Calculated properties

crystal; space group; system; theory; remark; total spin magnetic moment of the cell [μB]; highest spin magnetic moment among all atomic sites [μB]
Ga2AlN3; P63mc, No. 186; Pb_{Ga} (site 1 of 2), 1 of 12 replaced; PBE+D3(BJ); -; 0.960; 0.252
GaNbC2; P63mc; neutral Ga vacancy, 32-atom cell; PW91; doubtful; 0.147; 0.017